Simulation summary

- an O vacancy with added 2 H near the interface of amorphous SiO2 on monolayer MoS2, 1.8 Å into the amorphous SiO2 from interface 1: r2SCAN+rVV10 (remark: one site in one model; not checked against measurements) binding energy of 2 H relative to free atoms (positive = bound), in charge state 0 before and after 6.43 eV, binding energy (positive if bound) relative to 2 free H atoms (Fermi level at mid-gap of monolayer MoS2) 6.43 eV, binding energy (positive if bound) relative to 2 free H atoms (Fermi level at the CBM of monolayer MoS2) 6.43 eV